Calculated properties

According to PBE0-D3(BJ) on r2SCAN+rVV10 geometries, one NO molecule in organosilicate glass (SiCOH) with two methyl groups to three Si (modelled as Si27C18O45H54) (at one cell's bottleneck, centred 1.68 Å from the nearest atom of the undisturbed glass, closest contact N to H 2.51 Å) (remark: not checked against measurements; the glass is a bond-switching model; the search can miss sites where the gas takes an electron or reacts; one of the path's saddles is unconfirmed, so the barrier may be too low; the top is approximate, as no saddle converged) has a barrier to permeation (highest point of the easiest path through the glass, relative to the free gas) of 0.01 eV and a barrier to diffusion (highest point of the easiest path through the glass, relative to the lowest site) of 0.27 eV. According to r2SCAN on r2SCAN+rVV10 geometries, one CH4 molecule in densified glassy SiO2 (diffusion bottleneck of a single cell, in an Si7O7 ring, centered 1.84 Å from the closest atom of the guest-free glass, closest contact d(H–O) = 1.99 Å) (remark: not checked against measurements; the glass is a bond-switching model) has a barrier to permeation (highest point of the easiest path through the glass, relative to the free gas) of 3.77 eV and a barrier to diffusion (highest point of the easiest path through the glass, relative to the lowest site) of 3.04 eV.